DFT results

Q: What does r2SCAN+rVV10 give for RaAl2Po2Te2 (Cccm)?
A: The total magnetic moment per atom is 0.0 μ_B/atom.

Task: estimate the r2SCAN0 result for LuLiCs2Cl6 (Fm-3m, no. 225).
Answer: total magnetic moment per atom 0.0 μ_B/atom

Task: estimate the r2SCAN meta-GGA result for BaAuAs (P63/mmc).
Answer: density ρ 8.22 g/cm^3, E_coh 3.86 eV atom⁻¹ and density of states at the Fermi level 0.04 per eV per atom

Task: estimate the HSE06 hybrid DFT result for HgMg2F6 (R3, no. 146).
Answer: calculated E_gap 5.1 eV